First-principles data

| Compound | Symmetry | System | Theory | Result |
|---|---|---|---|---|
| tetragonal MgScHf | P4/nmm | - | r2SCAN+SOC | DOS within ~0.2 eV of EF 0.834 states/eV per atom |
| tetragonal MgPt5Al2 | I4/mmm | (100) face, 6.0 Å slab | r2SCAN meta-GGA | work function φ 4.84 eV |